Calculated properties

We ran PBEsol on Fe₃GeRh₃Si₂ [P6̄] (remark: doubtful: the cell and its end members may not have kept one structure) and found that its energy relative to the composition-weighted average of FeRhGe and FeRhSi in their P6̄2m forms is -11.77 meV per atom.